Task: estimate the PBEsol result for LaInO3 (P63/mmc) (+2.4% biaxial strain in the (0001) plane).
Answer: energy relative to the unstrained cell 9.417 meV/atom and mean in-plane stress, positive in tension 4.044 GPa

Q: What does SevenNet-l3i5 (machine-learned potential) give for NbRh2Hg (I4/mmm) (-1% biaxial strain in the (001) plane)?
A: The energy relative to the unstrained cell is 0.529 meV/atom and the mean in-plane stress, positive in tension is -0.569 GPa.

Task: estimate the PBEsol result for ZrSn<sub>2</sub> (Cmcm, orthorhombic).
Answer: density of states within about 0.2 eV of the Fermi level 0.354 states/eV per atom, shear modulus (Hill average) 53.07 GPa, Young's modulus (Hill average) 133.9 GPa, Poisson's ratio (Hill average) 0.262, longitudinal speed of sound in a polycrystal 4.499 km/s and transverse speed of sound in a polycrystal 2.557 km/s

Q: What does PBEsol give for ScBiSe (I4/mmm) (remark: doubtful: the k-mesh, or the interpolation on it, may be too coarse)?
A: The density of states within about 0.2 eV of the Fermi level is 0.123 states/eV per atom.